Calculated properties

At the DFT (r2SCAN) level, Pb3GeSn2 (space group P3m1) (remark: without LO-TO splitting) shows a top zone-centre optical mode of 193 1/cm.
At the DFT-PBEsol level, ordered In0.5Al0.5S (space group C2/m) shows an average DOS within approximately ±0.2 eV of the Fermi level of 0.060 states/eV per atom, a Hill-averaged shear modulus GH of 17.80 GPa, a Hill-averaged Young's modulus of 44.07 GPa, a Poisson's ratio (Voigt–Reuss–Hill average) of 0.238, a longitudinal acoustic velocity (polycrystalline average) of 3.863 km s⁻¹ and a polycrystalline shear wave velocity of 2.266 km s⁻¹.
At the revTPSS level, CaNi3In2 (space group P6/mmm) shows an average DOS within approximately ±0.2 eV of the Fermi level of 0.426 states/eV per atom.
According to hybrid DFT (HSE06), Sr2Pt2Al (space group Immm) (remark: doubtful: it includes the strain energy of another functional's geometry) has a ΔHf of -0.9 eV per atom.
According to r²SCAN+SOC, VNi5 (space group P4/mmm) has a net magnetic moment μ of 0.5 μ_B/atom.
According to DFT (r2SCAN), GaAl3As3Sb (space group P3m1) (-1.2% biaxial strain parallel to (0001)) has a calculated lowest direct band-gap energy E_dir of 0.588 eV.
According to rVV10, Pd2PtSn (space group P4/mmm) has a volume of 17 Å³/atom.
At the DFT (LDA) level, diindium pentatelluride (space group C2/m) shows a hole eff. mass (directional harmonic avg.) of 0.517 m0, a Hill-averaged shear modulus GH of 17.06 GPa, a Hill-averaged Young's modulus of 43.46 GPa and a Poisson's ratio (Voigt–Reuss–Hill average) of 0.274.
According to DFT-PBEsol, Bi2CrInO6 (space group R3) has a calculated E_gap of 0.8 eV.
At the DFT (r2SCAN) level, Zr2CSb (space group R-3m) shows a theoretical density of 7.185 g/cm^3, a nearest-neighbor distance averaged over all atoms of 2.514 Å, an a of 3.470 Å, a lattice parameter c of 21.02 Å and a mean distance d_avg of the 3 nearest atoms from the Zr site of 2.333 Å.
At the DFT-PBEsol level, Al7As2Sb5 (space group R3m) ([11-20] axis strained uniaxially by +1%) shows a volume of 27 Å³/atom.
At the HSE12s level, PtAl4Ga (space group P4/mmm) shows an average DOS within approximately ±0.2 eV of the Fermi level of 0.224 states/eV per atom.
According to DFT-PBEsol, Be2Zn3STe4 (space group R3m) has a compression modulus of 57 GPa.
According to DFT-PBEsol, Cr2Zn (space group I4/mmm) (on the lattice of Cr2Al) has a nearest-neighbor distance averaged over all atoms of 2.424 Å and a mean distance d_avg of the 14 nearest atoms from the Zn site of 2.714 Å.
According to MACE-MPA-0 (machine-learned potential), Gd2Co2Si3Ge3 (space group C2) has a polycrystalline shear wave velocity of 2.954 km s⁻¹ and a θD from the mean sound velocity of 381.9 K.
At the DFT-PBEsol level, ordered AlSb0.75As0.25 (space group Pm-3m) shows a volume of 22 Å³/atom.
At the DFT (r2SCAN) level, KLiB2O4 (space group I-4) (remark: doubtful: the cell and its end members may not have kept one structure) shows an enthalpy of mixing ΔH_mix from the I-42d end members KBO2 and LiBO2 of 169.9 meV per atom.
According to hybrid DFT (HSE06), C49 zirconium disilicide ([100] axis strained uniaxially by -3%) has a calculated E_gap of 0.0 eV. Experiment gives unstrained ZrSi2 (Cmcm) a band gap of 0 eV (metallic, no gap).
At the HSE06+D3 level, ordered BeTe0.25S0.75 (space group Pm) shows a theoretical density of 3.013 g/cm^3, a nearest-neighbor distance averaged over all atoms of 2.128 Å, an a of 6.139 Å, a b lattice parameter of 3.576 Å, a lattice parameter c of 6.782 Å and a β (conventional cell) of 105.9 degrees.
At the rVV10 level, SnZnTe2 (space group P3m1) shows a lowest Γ-point phonon frequency excluding acoustic modes (imaginary reported as negative) of 17.97 1/cm.
According to HSE12, ordered Sr0.5Ca0.5O (space group P4/mmm) has a calculated lowest direct band-gap energy E_dir of 5.412 eV.
According to DFT (r2SCAN), Sc6N3S2O (space group C2/m) has a lowest Γ-point phonon frequency excluding acoustic modes (imaginary reported as negative) of 138.9 1/cm.
At the vdW-DF2 level, Al5PAs2Sb2 (space group Imm2) shows a hole eff. mass (directional harmonic avg.) of 0.233 m0.
At the DFT (r2SCAN) level, AuBiTe2 (space group R-3m) shows an average DOS within approximately ±0.2 eV of the Fermi level of 0.347 states/eV per atom and a mean carrier speed at the Fermi energy of 8.290 10⁵ m/s.